DFT results

monoclinic Ba2Ga4TeSe7 in Pm | HSE06 | calculated band gap 2.4 eV
orthorhombic CaNiGa2 in Cmcm | HSE06 | calculated band gap 0.0 eV
Pd3In in Pm-3m, +2% uniaxial strain along [001], other dimensions held | HSE06 (remark: without LO-TO splitting) | highest zone-center phonon frequency 185 cm-1
Hg5Se4Te in R3m | r2SCAN | formation energy -0.2 eV/atom
Pd2AuZn in Cmmm | r2SCAN | volume 15 Å³/atom
rhombohedral InGa5B2P8 in R3m | MACE-MPA-0 (machine-learned potential) | lowest optical phonon at the zone centre (negative if imaginary) 34.91 cm⁻¹
rhombohedral Ni4Ag in R-3m | WC | density of states within about 0.2 eV of the Fermi level 1.476 states/eV per atom | spin polarisation near the Fermi level -75.79 % | largest spin moment on one atom 0.664 μB
Sc4PAsBi2 in P2/m, at 0.5 GPa | MACE-MPA-0 (machine-learned potential) | lowest optical phonon at the zone centre (negative if imaginary) 57.40 cm⁻¹
trigonal Pb2Hg4STe5 in P3m1, lattice fixed to that of Cd2Hg4STe5 | r2SCAN | mean distance to the nearest neighbour 2.785 Å | mean distance from the Pb site to its 4 nearest neighbours 3.000 Å
monoclinic Rb2GeF2Cl4 in C2/m | AM05 (remark: doubtful) | hole mass (harmonic mean over directions) 1.461 m_e
Hf3NbPd2 in P4mm | PBEsol | lowest optical phonon at the zone centre (negative if imaginary) 64.09 cm⁻¹
monoclinic Ba2Pd2Si3Ge3 in C2 | r2SCAN | formation energy -0.5 eV/atom
tetragonal Hf2Zr2O in P4/mmm | MACE-MPA-0 (machine-learned potential) | volume 19 Å³/atom
rhombohedral Sc2Sb2S3Te3 in R-3m | rVV10 (remark: without LO-TO splitting) | highest zone-center phonon frequency 265 cm-1
tetragonal GeSi2C2Sn in I-4m2 | HSE06 (remark: without LO-TO splitting) | highest zone-center phonon frequency 674 cm-1
monoclinic VW2CN2 in C2, at a pressure of 10 GPa | PET-OMAD-S (machine-learned potential) | lowest optical phonon at the zone centre (negative if imaginary) 226.3 cm⁻¹